Computed values

hybrid DFT (HSE06) gives samarium(III) arsenate [I4$_{1}$/a, no. 88] (remark: 4f levels left out) a calculated smallest direct gap of 6.24 eV and a calculated band-gap energy (incl. SOC) of 6.23 eV.

Boltzmann equation in r2SCAN predicts that beta-Ge3N4 [P63/m] has a proportion of κ$_{L}$ due to wave-like phonon tunnelling at 300 K (Boltzmann equation, r2SCAN) of 0.30 %, a r2SCAN Boltzmann-transport lattice thermal conductivity anisotropy (highest/lowest direction) at 300 K of 2.72, a lowest principal lattice thermal conductivity at 300 K from the phonon Boltzmann equation with r2SCAN force constants of 38.39 W/(m K), an average phonon broadening relative to mode frequency at 300 K from the BTE with the r2SCAN functional of 0.22 %, a κ$_{l}$,avg (300 K, phonon BTE, r2SCAN) of 60.35 W/(m K) and an average lattice thermal conductivity at 300 K for a grain size of 20 nm (r2SCAN) of 13.5 W/(m K).

r2SCAN+U with the gap of HSE06, with independent particles predicts that Li2Ni3F8 [P4332] has a thin-film extinction coefficient (k) at λ = 193 nm of 0.03 and a film refractive index at 193 nm of 1.63.

Boltzmann equation in PET-MAD, on a structure that the potential relaxed and DFT didn't predicts that zinc indium selenide [I$\bar{4}$, no. 82] (temperature: 300) has a mean phonon thermal conductivity κ$_{ph}$ at 300 K from the Peierls-Boltzmann equation with a learned interatomic potential of 5.32 W/(m K), a lattice thermal conductivity (LTC) along the highest-LTC direction, MLFF-based BTE, 300 K of 5.94 W/(m K), a lattice thermal conductivity along the least conductive direction at 300 K (BTE, machine-learned potential) of 5.01 W/(m K), a max-to-min anisotropy ratio of the phonon thermal conductivity at 300 K from BTE calculations with a machine-learned force field of 1.19, a κ$_{L}$,avg (300 K, isotopically pure, BTE, MLIP) of 5.41 W/(m K) and an average phonon linewidth-to-frequency ratio at 300 K from the Boltzmann transport equation with a machine-learned interatomic potential of 0.83 %.

hybrid DFT (HSE06) gives K$_{2}$Cd$_{3}$GeP$_{4}$ [Cm, no. 8] a net magnetic moment μ of 0.00 μ_B/atom.

Boltzmann equation in r2SCAN predicts that Co$_{3}$Sn$_{7}$ [Im$\bar{3}$m, no. 229] (temperature: 300) has a mean relative phonon linewidth at 300 K (r2SCAN) of 2.8 % and a proportion of κ$_{L}$ due to wave-like phonon tunnelling at 300 K (Boltzmann equation, r2SCAN) of 11.80 %.

r2SCAN+rVV10 gives the Ca$_{3}$Au$_{4}$(01$\bar{1}$2) surface [R$\bar{3}$, no. 148] a surface formation energy of 0.95 J m⁻².

DFT (r2SCAN) gives Ba3Al2P4 [C2/c] a bulk modulus B of 47 GPa.

an optimally tuned hybrid (PBE-based) gives BeGeAs$_{2}$ [I$\bar{4}$2d, no. 122] an optimally tuned short-range exact-exchange fraction of 25.4 % and a spread of the Wannier function used for tuning of 3.20 Å².

DFT (r2SCAN) gives Ce$_{6}$NbO$_{12}$ [R$\bar{3}$, no. 148] a phonon mean free path at 50% cumulative lattice thermal conductivity at 300 K (BTE, r2SCAN) of 60.8 nm and a four-phonon scattering rate of heat-carrying phonons normalized to their total rate at 300 K (Boltzmann equation, r2SCAN functional) of 4.2 %.

DFT (r2SCAN) predicts that Pd2Te [Cmc21] has a shear modulus of 22 GPa and a modulus of elasticity in tension of 61 GPa.

DFT (r2SCAN) gives Co$_{5}$Pt [C2/m, no. 12] a maximum atomic magnetic moment μ$_{max}$ of 2.08 μB, a net magnetization of 1.65 T, a Fermi-level spin polarization magnitude of 68 % and an energy of the lowest non-ferromagnetic order relative to the ferromagnetic state of 71 meV per magnetic atom.

DFT (r2SCAN) gives the (110) surface of NaNO2 [Imm2] an ionisation energy of 5.91 eV.

r2SCAN+U predicts that ZnCoTe$_{3}$O$_{8}$ [C2, no. 5] has a bulk modulus B of 52 GPa.

an independent-particle absorption spectrum (r2SCAN+U+rVV10) predicts that monoclinic RbMo₃Cl₇ [C2/c] has a theoretical maximum solar cell efficiency for a film 30 nm thick of 2.2 %.

DFT (r2SCAN) gives stannite copper magnesium tin selenide a calculated band gap of 0.21 eV.

DFT (r2SCAN) predicts that Ti3Co2Ga3 [P-62m] has a maximum atomic magnetic moment μ$_{max}$ of 0.90 μB, a net magnetization of 0.00 T, a Fermi-level spin polarization magnitude of 0.00 % and an energy of the lowest non-ferromagnetic order relative to the ferromagnetic state of -31 meV per magnetic atom.

DFT (r2SCAN) predicts that Ca2BiMnO6 [P21/c] has a shear modulus of 73 GPa and a modulus of elasticity in tension of 188 GPa.

r2SCAN+rVV10 predicts that Co2Ga2Ge [P-3m1] has a ΔH$_{f}$ of -0.17 eV/atom.

Boltzmann equation in r2SCAN predicts that sodium yttrium sulfide [R$\bar{3}$m, no. 166] has a proportion of κ$_{L}$ due to wave-like phonon tunnelling at 300 K (Boltzmann equation, r2SCAN) of 2.00 %, a r2SCAN Boltzmann-transport lattice thermal conductivity anisotropy (highest/lowest direction) at 300 K of 2.45, a lowest principal lattice thermal conductivity at 300 K from the phonon Boltzmann equation with r2SCAN force constants of 2.41 W/(m K), an average phonon broadening relative to mode frequency at 300 K from the BTE with the r2SCAN functional of 1.60 % and a directionally averaged lattice contribution to the thermal conductivity at 300 K (DFT, r2SCAN) of 4.74 W/(m K).

DFT (r2SCAN) gives MgZr$_{2}$Cd [P4mm, no. 99] an atomic volume of 22.1 Å^3/atom.

Experimentally, Bi4Ta2O11 (phase not stated) has a density of 9.306 g/cm³ (from XRD lattice parameters). r2SCANh gives Bi$_{4}$Ta$_{2}$O$_{11}$ [P$\bar{1}$, no. 2] a calculated smallest direct gap of 4.09 eV, a calculated band-gap energy (incl. SOC) of 3.67 eV, a ρ of 9.26 g/cm^3 and an E$_{hull}$ (compound itself excluded from the hull) of 0 meV atom⁻¹.

DFT (r2SCAN) predicts that the BaPdCd$_{2}$(130) surface [Cmcm, no. 63] has a surface formation energy of 0.67 J m⁻².

r2SCAN0 gives Ca$_{3}$AgHf$_{3}$F$_{20}$ [P6$_{3}$/m, no. 176] a net magnetic moment μ of 0.00 μ_B/atom.